Simulation summary

Ni₃W in Pm-3n, cubic by HSE06 hybrid DFT → enthalpy of formation 0.05 eV/atom
Cs₂F₆NaZn in Fm-3m, cubic, under an applied pressure of 4 GPa by DFT (PBEsol) (remark: without LO-TO splitting) → ω_max(Γ) 427 cm^-1